Calculated properties

crystal	symmetry	system	method	DOS near E_F (about ±0.2 eV) [states/eV per atom]	Fermi velocity averaged over the Fermi surface [10⁵ m/s]
Sr₂PtCu	No. 160	fixed Sr₂NiCu cell	optB88-vdW	0.650	4.615